DFT results

When C₆H₆* → cyclo[CCHCHCHCHCH]* + H* on the Ir(111) surface is calculated with RPBE//rev-vdW-DF2 (remark: not checked against measurements), the reaction energy at infinite separation of the adsorbed species is 0.60 eV.

We ran optB88-vdW//rev-vdW-DF2 on c-[C(CCH)CHCHCHCHCH]* + O* → c-[C(CCH)CCHCHCHCH]* + OH* on Mo(110) (remark: not checked against measurements) and found that its reaction energy at infinite separation of the adsorbed species is 1.30 eV.